DFT results

amorphous HfO2 with 6.7 OH per nm², carrying the product of O-H* + Ru(C6H6)(chd) → O-Ru(C6H6)(chd·H)*, reaction Ru(C6H6)(chd·H)* + H2 → Ru(chd·H)(H2)* + C6H6 (with the co-reactant's H-H bond parted), 1.19 nm² cell, gas at 10 Pa by transition-state theory on rev-vdW-DF2//r²SCAN+rVV10 (remark: not checked against measurements; a lower path may exist; a structure isn't fully relaxed; one patch of a glass that a learned potential made; the saddle may be that of another motion; with estimated vibrations) => log10 of the net rate per site in s⁻¹, ignoring competing reactions (150 °C) -12.8, log10 of the net rate per site in s⁻¹, ignoring competing reactions (250 °C) -9.7, log10 of the net rate per site in s⁻¹, ignoring competing reactions (350 °C) -7.6, log10 of the net rate per site in s⁻¹, ignoring competing reactions (450 °C) -6.1
bare molybdenum(110), (2,4-dimethylpentadienyl)(ethylcyclopentadienyl)ruthenium adsorbed, 10 Pa gas pressure, 1.12 nm² cell by transition-state theory on rev-vdW-DF2//r²SCAN+rVV10 (remark: this method missed its lab check on desorption; crowded by its periodic images; the adsorbed molecule has a nearly broken bond) => log10 of the equilibrium fractional coverage by the intact molecule, ignoring reactions (250 °C) 0.0
bare ruthenium(0001), tetrakis(dimethylamido)hafnium adsorbed on a full inhibitor layer of 1,2-ethanedithiol (bound by ethanedithiol → C2H5S2* + ½ H2; 3.2 per nm²), less one molecule per cell,, 10 Pa gas pressure, 1.57 nm² cell by transition-state theory on rev-vdW-DF2//r²SCAN+rVV10 (remark: not checked against measurements; with estimated vibrations) => log10 of the equilibrium fractional coverage by the intact molecule, ignoring reactions (250 °C) -6.9
bare W(110), reaction HfCl4 → HfCl3* + Cl* at a full inhibitor layer of imidazole (bound by imidazole → C3H3N2* + ½ H2; 6.1 per nm²), 1.48 nm² cell, gas at 10 Pa by transition-state theory on optB88-vdW//r²SCAN+rVV10 (remark: not checked against measurements; the inhibitors move aside, over an unknown barrier; the product can fall back, so it assumes a further step that takes 1 s; with estimated vibrations) => log10 of the net rate per site in s⁻¹, ignoring competing reactions (150 °C) -21.9, log10 of the net rate per site in s⁻¹, ignoring competing reactions (250 °C) -20.4, log10 of the net rate per site in s⁻¹, ignoring competing reactions (350 °C) -19.3